DFT results

compound, case, method, remark, result
amorphous InGaZnO₄ generated with a cooling rate of 3 K/ps, "O atom (bonded to 2 In, 1 Ga and 1 Zn; 3.78 Å from the defect) at an O vacancy (charge +2; the missing O was bonded to 2 In and 2 Zn; nearest metals Zn at 2.1 Å, In at 2.2 Å, In at 2.3 Å, Zn at 2.5 Å and Ga at 2.7 Å)", r²SCAN, such values missed their lab check; a learned potential made the glass; includes a lasting rearrangement of the glass, electric quadrupole coupling constant C_Q of the O-17 nucleus 2.14 MHz; η (EFG) 0.62
a-InGaZnO (In:Ga:Zn = 3:2:1), "O atom (bonded to 1 Ga and 2 Zn at 1.80 to 1.95 Å), defect-free, quenched sample 8", HSE06 on r²SCAN geometries, such values missed their lab check; a learned potential made the glass, electric quadrupole coupling constant C_Q of the O-17 nucleus 3.89 MHz
amorphous In-Ga-Zn oxide (In:Ga:Zn = 2:3:1), "O atom (bonded to 2 In and 2 Zn; 2.67 Å from the defect) at an O vacancy (charge +2; the missing O was bonded to 2 Ga and 1 Zn; nearest metals Zn at 2.2 Å, In at 2.5 Å, Ga at 2.7 Å, Ga at 3.0 Å and Zn at 3.2 Å)", HSE06 on r²SCAN geometries, such values missed their lab check; a learned potential made the glass, electric quadrupole coupling constant C_Q of the O-17 nucleus 4.05 MHz
Ga-Zn-O in the amorphous phase (Ga:Zn at. ratio 1:1), "O atom (bonded to 2 Ga and 1 Zn at 1.82 to 1.94 Å) (the lower in coupling of 2 such), defect-free, quenched sample 7", r²SCAN, such values missed their lab check; a learned potential made the glass, electric quadrupole coupling constant C_Q of the O-17 nucleus 4.07 MHz; η (EFG) 0.49
a-InGaZnO (In:Ga:Zn = 4:1:1), "O atom (bonded to 3 In and 1 Zn at 2.04 to 2.38 Å), defect-free, quenched sample 6", HSE06 on r²SCAN geometries, such values missed their lab check; a learned potential made the glass, electric quadrupole coupling constant C_Q of the O-17 nucleus -1.70 MHz
Ga-Zn-O in the amorphous phase (Ga:Zn at. ratio 2:1), "O atom (bonded to 2 Ga and 1 Zn; 2.88 Å from the defect) at an O vacancy holding two H (charge 0; as two H on metals; the missing O was bonded to 2 Ga and 1 Zn; nearest metals Ga at 1.7 Å, Ga at 1.9 Å, Zn at 2.0 Å, Zn at 3.0 Å and Ga at 3.1 Å)", r²SCAN, such values missed their lab check; a learned potential made the glass, electric quadrupole coupling constant C_Q of the O-17 nucleus 6.15 MHz; η (EFG) 0.10
a-InGaZnO (In:Ga:Zn = 1:4:1), "O atom (bonded to 1 In and 2 Ga; 3.55 Å from the defect) at interstitial H (charge +1; as a hydroxyl; nearest metals Ga at 2.4 Å, Ga at 2.4 Å, Ga at 2.8 Å, Zn at 2.9 Å and Ga at 3.0 Å)", r²SCAN, such values missed their lab check; a learned potential made the glass, electric quadrupole coupling constant C_Q of the O-17 nucleus 6.14 MHz; η (EFG) 0.58
amorphous Ga-Zn oxide (Ga:Zn = 1:2), "O atom (bonded to 1 Ga and 2 Zn; 3.15 Å from the defect) at interstitial H (charge +1; as a hydroxyl; nearest metals Zn at 2.4 Å, Zn at 2.5 Å, Zn at 2.6 Å, Zn at 3.2 Å and Zn at 3.2 Å)", r²SCAN, such values missed their lab check; a learned potential made the glass, electric quadrupole coupling constant C_Q of the O-17 nucleus 4.68 MHz; η (EFG) 0.30
In-Ga-O in the amorphous phase (In:Ga at. ratio 1:1), "O atom (bonded to 2 In and 1 Ga; 2.83 Å from the defect) at an O vacancy with one H 4.3 Å away (charge -1; as H on metal; the missing O was bonded to 1 In and 2 Ga; the metals nearest to the vacant site are Ga at 1.6 Å, Ga at 1.7 Å, In at 1.8 Å, Ga at 2.7 Å and Ga at 4.2 Å)", HSE06 on r²SCAN geometries, "such values missed their lab check; a learned potential made the glass; metals trap two of the electrons, and in HSE06 such forms are almost never as stable as charge +1", electric quadrupole coupling constant C_Q of the O-17 nucleus 4.64 MHz
In-Ga-O in the amorphous phase (In:Ga at. ratio 1:2), "O atom (bonded to 3 Ga; 1.68 Å from the defect) at an O vacancy with one H 3.4 Å away (charge +1; as H on metal; the missing O was bonded to 1 In and 3 Ga; the metals nearest to the vacant site are Ga at 1.8 Å, Ga at 2.0 Å, Ga at 2.2 Å, In at 2.7 Å and Ga at 3.3 Å)", r²SCAN, such values missed their lab check; a learned potential made the glass, electric quadrupole coupling constant C_Q of the O-17 nucleus 6.67 MHz; η (EFG) 0.45
Ga-Zn-O in the amorphous phase (Ga:Zn at. ratio 1:5), "O atom (bonded to 5 Zn; 3.83 Å from the defect) at an O vacancy holding one H (charge -1; as H on metal; the missing O was bonded to 4 Zn; nearest metals Zn at 1.6 Å, Zn at 1.8 Å, Zn at 1.8 Å, Zn at 2.5 Å and Zn at 3.4 Å)", HSE06 on r²SCAN geometries, "such values missed their lab check; a learned potential made the glass; metals trap two of the electrons, and in HSE06 such forms are almost never as stable as charge +1", electric quadrupole coupling constant C_Q of the O-17 nucleus -1.89 MHz
amorphous In-Zn oxide (In:Zn = 5:1), "O atom (bonded to 4 In; to 3 In without the defect; 2.71 Å from the defect) at an O vacancy holding one H (charge +1; as H on metal; the missing O was bonded to 4 In; nearest metals In at 2.0 Å, In at 2.4 Å, In at 2.4 Å, In at 2.9 Å and In at 3.4 Å)", r²SCAN, such values missed their lab check; a learned potential made the glass, electric quadrupole coupling constant C_Q of the O-17 nucleus 2.53 MHz; η (EFG) 0.71
a-InGaZnO (In:Ga:Zn = 5:1:6), "O atom (bonded to 2 In and 2 Zn; 3.03 Å from the defect) at an O vacancy (charge 0; the missing O was bonded to 4 Zn; nearest metals Zn at 1.6 Å, Zn at 1.6 Å, Zn at 1.7 Å, Zn at 2.1 Å and Ga at 3.5 Å)", LAK on r²SCAN geometries, "such values missed their lab check; a learned potential made the glass; the sign means little, as η is near 1", electric quadrupole coupling constant C_Q of the O-17 nucleus -1.21 MHz
a-InGaZnO (In:Ga:Zn = 1:3:6), "O atom (bonded to 1 Ga and 3 Zn; 2.39 Å from the defect) at an O vacancy holding one H (charge -1; as H on metal; the missing O was bonded to 1 In, 1 Ga and 2 Zn; nearest metals Zn at 1.6 Å, Zn at 1.8 Å, Ga at 2.2 Å, In at 2.3 Å and Zn at 2.6 Å)", HSE06 on r²SCAN geometries, "such values missed their lab check; a learned potential made the glass; it may ionize in a larger cell; metals trap two of the electrons, and in HSE06 such forms are almost never as stable as charge +1", electric quadrupole coupling constant C_Q of the O-17 nucleus 1.50 MHz
a-InGaZnO (In:Ga:Zn = 3:1:1), "O atom (bonded to 3 In; to 3 In and 1 Ga without the defect; 2.88 Å from the defect) at an O vacancy holding two H (charge +2; as one H on metal and a hydroxyl; the missing O was bonded to 4 In; nearest metals In at 2.1 Å, In at 2.5 Å, In at 2.6 Å, In at 3.1 Å and In at 3.7 Å)", r²SCAN, such values missed their lab check; a learned potential made the glass, electric quadrupole coupling constant C_Q of the O-17 nucleus 4.90 MHz; η (EFG) 0.36
In-Ga-O in the amorphous phase (In:Ga at. ratio 3:1), "O atom (bonded to 3 In and 1 Ga; 2.78 Å from the defect) at interstitial H (charge +1; as a hydroxyl; nearest metals Ga at 2.4 Å, In at 2.6 Å, In at 2.7 Å, In at 2.9 Å and In at 3.1 Å)", LAK on r²SCAN geometries, such values missed their lab check; a learned potential made the glass, electric quadrupole coupling constant C_Q of the O-17 nucleus -2.74 MHz
a-InGaZnO (In:Ga:Zn = 2:1:3), "O atom (bonded to 1 In, 1 Ga and 1 Zn; 3.51 Å from the defect) at interstitial H (charge -1; as a hydroxyl; nearest metals Zn at 2.5 Å, In at 2.7 Å, Zn at 2.7 Å, Zn at 2.8 Å and In at 3.1 Å)", HSE06 on r²SCAN geometries, "such values missed their lab check; a learned potential made the glass; metals trap two of the electrons, and in HSE06 such forms are almost never as stable as charge +1; includes a lasting rearrangement of the glass", electric quadrupole coupling constant C_Q of the O-17 nucleus 5.24 MHz
a-InGaZnO (In:Ga:Zn = 5:1:3), "O atom (neighbours In at 2.14 Å (which has 6 O), In at 2.17 Å (5 O), In at 2.20 Å (6 O), Zn at 2.38 Å (5 O); 2.68 Å from the defect) at interstitial H (charge -1; as H on metal; nearest metals Zn at 1.7 Å, In at 1.9 Å, Zn at 2.6 Å, In at 3.2 Å and In at 3.3 Å)", HSE06 on r²SCAN geometries, such values missed their lab check; a learned potential made the glass; usually not the lowest form at this charge; includes a lasting rearrangement of the glass, electric quadrupole coupling constant C_Q of the O-17 nucleus 4.07 MHz; η (EFG) 0.55
amorphous In-Zn oxide (In:Zn = 1:2), "O atom (bonded to 1 In and 2 Zn; 2.90 Å from the defect) at an O vacancy with one H 2.6 Å away (charge -1; as H on metal; the missing O was bonded to 2 In and 1 Zn; the metals nearest to the vacant site are Zn at 1.7 Å, In at 1.7 Å, In at 1.9 Å, In at 3.2 Å and Zn at 3.7 Å)", r²SCAN, "such values missed their lab check; a learned potential made the glass; metals trap two of the electrons, and in HSE06 such forms are almost never as stable as charge +1", electric quadrupole coupling constant C_Q of the O-17 nucleus 3.18 MHz; η (EFG) 0.54
amorphous In-Ga oxide (In:Ga = 2:1), "O atom (bonded to 3 In and 1 Ga at 1.94 to 2.32 Å), defect-free, quenched sample 6", HSE06 on r²SCAN geometries, such values missed their lab check; a learned potential made the glass, electric quadrupole coupling constant C_Q of the O-17 nucleus -2.74 MHz
amorphous In₂O₃, "O atom (bonded to 4 In; 2.74 Å from the defect) at an O vacancy (charge 0; the missing O was bonded to 4 In; nearest metals In at 1.9 Å, In at 2.1 Å, In at 2.3 Å, In at 2.8 Å and In at 3.9 Å)", LAK on r²SCAN geometries, such values missed their lab check; a learned potential made the glass; the structure isn't a minimum in HSE06; it may ionize in a larger cell, electric quadrupole coupling constant C_Q of the O-17 nucleus 2.24 MHz
a-InGaZnO (In:Ga:Zn = 1:1:2), "O atom (bonded to 1 In, 1 Ga and 2 Zn; 2.74 Å from the defect) at an O vacancy with one H 3.7 Å away (charge -1; as H on metal; the missing O was bonded to 2 Ga and 1 Zn; the metals nearest to the vacant site are Zn at 1.4 Å, In at 1.9 Å, Zn at 2.3 Å, Ga at 3.0 Å and Zn at 3.3 Å)", HSE06 on r²SCAN geometries, "such values missed their lab check; a learned potential made the glass; metals trap two of the electrons, and in HSE06 such forms are almost never as stable as charge +1", electric quadrupole coupling constant C_Q of the O-17 nucleus 3.82 MHz
amorphous In-Zn oxide (In:Zn = 2:1), "O atom (bonded to 1 In and 3 Zn; to 2 In and 3 Zn without the defect; 2.81 Å from the defect) at an O vacancy (charge +2; the missing O was bonded to 1 In and 3 Zn; nearest metals Zn at 1.8 Å, Zn at 2.0 Å, In at 2.7 Å, Zn at 2.7 Å and In at 3.3 Å)", HSE06 on r²SCAN geometries, such values missed their lab check; a learned potential made the glass, electric quadrupole coupling constant C_Q of the O-17 nucleus 2.41 MHz
In-Zn-O in the amorphous phase (In:Zn at. ratio 1:3), "O atom (bonded to 1 In and 3 Zn at 1.97 to 2.07 Å), defect-free, quenched sample 7", r²SCAN, such values missed their lab check; a learned potential made the glass, electric quadrupole coupling constant C_Q of the O-17 nucleus -3.35 MHz; η (EFG) 0.45